First-principles data

orthorhombic ZnZrSi in Pnma, No. 62 was studied in DFT-r2SCAN, where its lightness in the CIE L*a*b* color space equals 77, its color coordinate a* equals 1, its CIE 1976 b* coordinate equals 4 and its CIELAB chroma equals 4.
Within r2SCAN+U, YCu3Ti4O12 in Im-3 is found to have a net spin moment of 0.10 μ_B/atom.
Zr2Ni2In in Cmmm was studied in DFT-r2SCAN, where its principal EFG component V_zz at the Zr site equals -2.53 ×10²¹ V/m², its asymmetry parameter of the electric field gradient at Zr equals 0.85, its size of the Zr NMR quadrupolar coupling C_Q equals 10.8 MHz, its highest ν_NQR(Zr) equals 2.92 MHz, its principal EFG component V_zz at the Ni site equals 6.19 ×10²¹ V/m² and its asymmetry parameter of the electric field gradient at Ni equals 0.08.
Within DFT-r2SCAN, cubic Pt7Pd in Fm-3m, No. 225 is found to have a formation enthalpy of -0.02 eV/atom.